First-principles data

rev-vdW-DF2//r²SCAN+rVV10 run on Mo(110) surface, no adsorbates or surface termination groups, reaction CoCp2 → Co(C5H5)* + C5H5* (dissociative adsorption), slab model with a 1.12 nm² lateral cell (remark: r2SCAN+rVV10 missed its lab check on barriers; a higher saddle may lie on the way; crowded by its periodic images; the saddle covers only a later part of the step; the saddle covers only part of the step) finished: activation barrier (from an intermediate) = 1.26 eV, transition-state energy (relative to the separated reactants) = -3.20 eV, reverse barrier = 1.68 eV
DFT-r2SCAN run on amorphous form of Ga2O3, Ga atom (with a share of the trapped electrons; neighbours O at 1.90, 1.94 and 2.01 Å; H at 2.07 Å; nearest metal Ga at 2.49 Å; 1.44 Å from the defect) at an O vacancy holding one H (charge -1; as H on metal; the missing O was bonded to 3 Ga; nearest metals Ga at 1.4 Å, Ga at 1.7 Å, Ga at 2.1 Å, Ga at 3.1 Å and Ga at 3.5 Å) (remark: not checked against measurements; a learned potential made the glass; metals trap two of the electrons; without the cell's charged background, about 0.2 eV higher per unit of positive charge; with the core hole its sign may differ) finished: initial-state Ga 1s binding-energy shift (relative to its element's mean in the defect-free film) = -0.36 eV, initial-state Ga 1s binding-energy shift (relative to the same atom without the defect) = -0.26 eV